Q: What does GGA-PBEsol give for CuScOS (space group R-3m)?
A: The hole effective mass (harmonic mean over directions) is 0.738 m_e, the Voigt–Reuss–Hill shear modulus is 58.24 GPa, the Young's modulus E in the Hill approximation is 153.0 GPa, the elastic modulus C$_{11}$ is 203.5 GPa and the elastic modulus C$_{12}$ is 112.6 GPa.